## InGaZnO4 (amorphous), In atom (neighbours O at 2.10, 2.11, 2.14, 2.19, 2.24 and 2.34 Å; nearest metal Ga at 2.94 Å; 8.13 Å from the defect) at an O vacancy holding one H (charge 0; as H on metal; the missing O was bonded to 2 Ga and 2 Zn; nearest metals Zn at 1.7 Å, Zn at 2.0 Å, Ga at 2.2 Å, Ga at 2.4 Å and Zn at 3.4 Å)
HSE06 on r²SCAN geometries results
remark: not checked against measurements; a learned potential made the glass; this method's Ga and In couplings were 30 to 70% too small in two measured radicals; the isotropic part lacks core polarization; this form is never the stable one in HSE06
isotropic hyperfine constant A_iso of ¹¹⁵In: 56.2 MHz
¹¹⁵In HFCC (smallest-magnitude principal component): 53.9 MHz
principal hyperfine parameter A_ii of ¹¹⁵In (second largest in magnitude): 54.0 MHz
¹¹⁵In HFCC (largest-magnitude principal component): 60.6 MHz